Simulation summary

Bi2HgO2Br2 (I4/mmm) by r2SCAN+rVV10 => ΔHf -1.06 eV per atom
tetragonal LiOs2P2 (No. 139) by GGA-PBE => ΔHf -0.41 eV per atom
rhombohedral SiB13N (No. 160) by GGA-PBE => ΔHf 0.02 eV per atom
triclinic Al3V(OH)12 (No. 1) by r2SCAN+rVV10 => ΔHf -1.83 eV per atom
SrWO4 (P6422) by GGA-PBE => ΔHf -2.62 eV per atom; vs observed: SrWO4 (I41/a): formation enthalpy = -393 kcal/mol (298 K)
cubic YIrB (No. 198) by GGA-PBE => ΔHf -0.69 eV per atom
La2Cu9Ga8 (R-3m) by r2SCAN meta-GGA => ΔHf -0.30 eV per atom
rhombohedral CaNi2Si (No. 166) by r2SCAN meta-GGA => ΔHf -0.51 eV per atom
Sr5Ni2Sn (I4/mcm) by r2SCAN meta-GGA => ΔHf -0.21 eV per atom
trigonal LiTbTe2 (No. 156) by GGA-PBE => ΔHf -1.29 eV per atom
rhombohedral Y2TeI2 (No. 166) by r2SCAN+rVV10 => ΔHf -1.52 eV per atom
monoclinic Li4SbS2Br3 (No. 11) by r2SCAN+D4 => ΔHf -1.33 eV per atom